a Ga dangling bond (backed by two As and one O) with added Cl near the interface of Al2O3 on cation-terminated In0.5Ga0.5As(001), 0.4 Å into the In0.5Ga0.5As from interface 1, the upper cation-terminated (001) face of In0.5Ga0.5As against Al2O3
functional: HISS
remark: one site in one model; shallow levels aren't counted; a lower structure may be missing
charge state with the lowest formation energy at every Fermi level in the In₀.₅Ga₀.₅As gap: 0.00 e